First-principles data

| compound | space group | method | result |
|---|---|---|---|
| Tl3Bi2TiTe6 | #12 | HSE | calculated band gap Eg 0.82 eV |
| GaGeSbSe | P3m1 | r2SCAN+SOC | hole-band spin splitting 97 meV; spin splitting of the conduction band 33 meV; conduction-band spin-splitting constant α 0.68 eV Å |
| Ti4Ni2Pd3 | #12 | r²SCAN | density of states at the Fermi level 0.89 per eV per atom |
| SrSnS2 | #26 | r2SCAN+rVV10 | formation energy per atom -1.49 eV per atom |
| CaYTeSe | #160 | r2SCAN+rVV10 | shear modulus of elasticity 37.5 GPa; E 93.3 GPa; Poisson coefficient 0.24; calculated density 5.13 g/cm3; bulk modulus −V(∂P/∂V) 60.5 GPa; universal elastic anisotropy index 1.2 |
| NaClO4·H2O | C2/c | r²SCAN | ⟨V_Bader⟩(Na) 8.4 Å^3; ⟨V_Bader⟩(H) 2.2 Å^3; ⟨V_Bader⟩(Cl) 5.4 Å^3; ⟨V_Bader⟩(O) 17.9 Å^3 |
| AgAu4Zn10 | #166 | r²SCAN | width of the hyperbolic frequency range 0.00 eV; ⟨ε2^inter⟩ (800–2500 nm) 22 |
| Ta4V2C3S3 | #15 | r²SCAN | ⟨q_Bader⟩(Ta) 1.75 e; ⟨q_Bader⟩(V) 1.35 e; ⟨q_Bader⟩(C) -1.96 e; ⟨q_Bader⟩(S) -1.27 e |